Simulation summary

formula  system  functional  remark  result
bare, unpassivated amorphous InGaZnO4  C atom (in C4H10Al; bonded to 2 H, C and Al; C-C 1.53 Å, C-Al 1.97 Å) of reacted AlEt3 (split into C4H10Al (on O) and C2H5 (on Ga)), coverage = 0.86/nm2  PBEsol ΔSCF on r2SCAN+rVV10 geometries  its lab check passed, but had no case like this; one small patch, and a learned potential made the glass; other products may be lower  binding energy E_b of the carbon 1s level with respect to the vacuum level of the surface without adsorbates (calibrated to one measured line) 288.77 eV
bare Si(100) p(2×2) surface with tilted dimers  C atom (bonded to 2 H, N and C; one of 2 alike) of intact adsorbed HNEt2, coverage = 0.85/nm2  HSE06 ΔSCF on r2SCAN+rVV10 geometries  -  binding energy E_b of the carbon 1s level with respect to the vacuum level of the surface without adsorbates (calibrated to one measured line) 291.53 eV
Ru(0001) surface with a 1/4 ML p(2×2) oxygen adlayer in hcp hollow sites  C atom (bonded to H and 2 C, and to Ru of the surface; one of 4 alike) of intact adsorbed benzaldehyde, coverage = 0.99/nm2  RPBE ΔSCF on r2SCAN+rVV10 geometries  its lab check passed, but had no case like this; a bond of the surface opens  C 1s core-electron binding energy (CEBE) from E_F on a scale anchored to one measured line 283.95 eV
bare (0001) surface of α-Al2O3  C atom (bonded to H and 2 C; one of 3 alike) of intact adsorbed pyridine, coverage = 0.73/nm2  HSE06 ΔSCF on r2SCAN+rVV10 geometries  less sure, as electrons probably drifted into a level that the hole pulls down  binding energy E_b of the carbon 1s level with respect to the vacuum level of the surface without adsorbates (calibrated to one measured line) 291.44 eV